Calculated properties

compound & system & theory & remark & reactive adsorption energy from the gas (negative if exothermic) [eV] \\
\hline
trimethylgallium (TMG) on pristine AlN(10-10) & coverage 1.08 per nm², reacted: split into GaCH3 (on Al and N) and 2 × CH3 (on Al), 2 Ga-C bonds opened & rev-vdW-DF2//r²SCAN+rVV10 & not checked against measurements; other products may be lower & -2.36 \\
atomic O adsorbed on amorphous SiO2 with 4.1 Si-CH3 per nm² & coverage 0.69 per nm², reacted: CH3O (with CH3 from the surface, on Si) & RPBE-D3//r²SCAN+rVV10 & not checked against measurements; one small patch, and a learned potential made the glass; other products may be lower & -5.20 \\
Br2 adsorbed on silicon (100)-(2×1) with one OH and one H on every dimer, the OH groups lined up on the same side of the row & coverage 0.85 per nm², reacted: split into 2 × Br (on Si), 1 Br-Br bond opened & RPBE-D3//r²SCAN+rVV10 & not checked against measurements; other products may be lower & -2.57 \\
SiCl4 on unpassivated InP(110) & coverage 0.68 per nm², reacted: split into SiCl3 (on P) and Cl (on In), 1 Si-Cl bond opened & rev-vdW-DF2//r²SCAN+rVV10 & the same calculation in r2SCAN+rVV10 missed its lab check; other products may be lower & -1.33 \\